DFT results

At the r2SCAN on HSE06 geometries level, Ge on Ga's site next to interstitial O in beta-Ga2O3 (space group C2/m) (charge 0, spin 1/2, on the Ga site with 4 O at a mean 1.84 Å, about C1 symmetry, nucleus: Ga with 4 O at 1.83 to 1.86 Å, 2.64 Å from the atom with the most spin) (remark: this charge is never the stable one) shows an e²qQ/h for ⁶⁹Ga of 25.1 MHz and a net unpaired spin inside the atomic Voronoi polyhedron of -0.004 electrons.
At the r2SCAN molecular dynamics level, one impact of a neutral 5 eV H atom on clean (100) surface of TiN (perpendicular impact aimed 0.1 Å from the highest Ti atom, trajectory 0.10 Å from an Ti 0.2 Å deep and 0.10 Å from an N 2.2 Å deep, slab temperature 0 K, depth increasing into the slab from zero at the host's highest atom, negative above it) (remark: one trajectory, not a mean; leaves out the loss to the electrons, which may be larger) shows a projectile's kinetic energy 0.3 fs into the simulation of 5.68 eV, a projectile's kinetic energy 2.1 fs into the simulation of 6.40 eV, a projectile's kinetic energy 3.9 fs into the simulation of 6.45 eV, a projectile's kinetic energy 6.1 fs into the simulation of 0.11 eV, a projectile's kinetic energy 7.1 fs into the simulation of 2.41 eV and a projectile's kinetic energy 9.2 fs into the simulation of 6.44 eV.
According to LAK on r2SCAN geometries, the O atom (of those within 4 Å) whose 1s level changes most at an O vacancy (charge +2) in amorphous In-Ga-Zn oxide (In:Ga:Zn = 3:1:1) (remark: such values missed their lab check; a learned potential made the glass; some sites aren't minima in HSE06; some sites include a lasting rearrangement of the glass) has an absolute value of C_Q(¹⁷O), averaged over 34 sites of 3.34 MHz, a smallest magnitude of C_Q = e²qQ/h for ¹⁷O among 34 sites of 1.12 MHz, an unsigned ¹⁷O QCC (C_Q), max. over 34 sites of 6.33 MHz, a standard deviation (1σ) of the magnitude of the ¹⁷O quadrupolar coupling constant C_Q over 34 sites of 1.32 MHz and a mean absolute value of C_Q(O-17) over the 5 sites bonded to 2 In, 1 Ga plus 1 Zn of 2.82 MHz.
According to ωB97M-V/SMD//B3LYP-D4, the aqueous cleavage of the Al-O bond of [Al(OH)3-OSi(OH)3]⁻ (a cluster model of a silicate of Al) by HF with H3O⁺ (via initial addition of the incoming ligand to the metal, 1 M etchant as a preformed complex, 3 added explicit waters) (remark: this method missed its lab check; includes the metal's uptake of water; the metal may hold too few waters; forms with a further bridge, which can be much lower, were left out) has an electronic energy of the reactant complex relative to the isolated reactants of -137.6 kJ/mol.
According to RPBE on r2SCAN geometries, the aluminum recoil atom in aluminum arsenide (space group #216) (PKA bonded to 4 As, 144-atom supercell, T = 0 K, recoil about 3° off [111] and 3° from the direction to a bonded neighbor, impact parameter 0.1 Å with the As atom 2.5 Å ahead, single trajectory at a PKA energy of 24.8 eV) (remark: not checked against measurements) has a maximum potential energy along the trajectory relative to the perfect crystal of 18.41 eV.
According to HSE, a Cd_Zn center in ordered inverse spinel zinc orthostannate (space group #91) (Wyckoff 4c, CN = 4 (O), d_avg = 1.99 Å) (remark: this charge state isn't settled) has a d_min(Cd–O), q = 0 of 2.12 Å and a Δr(Cd) from the lattice site, q = 0 of 0.02 Å.
At the r²SCAN level, an O atom (bonded to 3 Ga; 2.71 Å from the defect) at an O vacancy holding one H (charge -1; as H on metal; the missing O was bonded to 3 Ga; nearest metals Ga at 1.8 Å, Ga at 1.8 Å, Ga at 1.9 Å, Zn at 3.6 Å and Ga at 3.6 Å) in amorphous gallium-zinc oxide (5:1 Ga:Zn) (remark: not checked against measurements; a learned potential made the glass; metals trap two of the electrons; without the cell's charged background, about 0.2 eV higher per unit of positive charge; with the core hole its sign may differ) shows an initial-state chemical shift of the O 1s binding energy from its mean in the defect-free film of 0.25 eV and an O 1s BE shift (initial state only, same atom, defective minus pristine) of 0.02 eV.
At the HSE06 on r2SCAN geometries level, an O atom (bonded to 2 In and 2 Ga; 2.75 Å from the defect) at an O vacancy holding one H (charge +1; as H on metal; the missing O was bonded to 2 In and 1 Ga; nearest metals Ga at 1.7 Å, In at 2.4 Å, In at 2.6 Å, In at 3.3 Å and In at 3.6 Å) in amorphous In-Ga-Zn oxide (In:Ga:Zn = 4:1:1) (remark: such values missed their lab check; a learned potential made the glass) shows a ¹⁷O quadrupolar coupling constant C_Q of -1.27 MHz.
According to r²SCAN, Cr migration by the vacancy mechanism in W2C (space group P-31m) (on W's site, paired with a vacancy of W) (remark: this method missed its lab check) has an extrinsic diffusion activation energy (fixed vacancy concentration) of 2.61 eV.
According to r2SCAN on r2SCAN+rVV10 geometries, a surface Ga atom (bonded to 4 N, and to Al of the adsorbate; 1.1 Å below the adsorbate-free surface's top heavy atom) beside reacted AlMe2Cl (split into CH3AlCl (on Ga and N) and CH3 (on Ga)) on clean (10-10) surface of GaN (coverage = 1.01/nm2) (remark: other products may be lower) has a ground-state partial charge on Ga from Bader analysis of 1.56 e and a Bader charge of Ga with the core hole (hole charge included) of 1.87 e.
At the HSE06 on r2SCAN geometries level, an O atom (bonded to 3 Ga; 3.00 Å from the defect) at interstitial H (charge +1; as a hydroxyl; nearest metals Ga at 2.4 Å, Ga at 2.5 Å, Ga at 2.6 Å, Ga at 3.0 Å and Ga at 3.4 Å) in amorphous indium-gallium oxide (1:5 In:Ga) (remark: such values missed their lab check; a learned potential made the glass) shows a ¹⁷O quadrupolar coupling constant C_Q of 4.24 MHz.
According to r2SCAN on r2SCAN+rVV10 geometries, a Cl atom (bonded to 2 Zn of the surface) of reacted AlMe2Cl (split into C2H6Al (on F, O and Zn) and Cl (on Zn)) on fluorinated wurtzite ZnO(10-10) (F coverage 11.9 nm⁻²) (coverage = 0.75/nm2) (remark: the surface is metastable, as it has a lower form; other products may be lower) has a ground-state partial charge on Cl from Bader analysis of -0.58 e, a Bader charge of Cl with the core hole (hole charge included) of 0.07 e and a Bader electrons gained by the adsorbate upon core-hole creation (overestimates the charge transfer) of 0.33.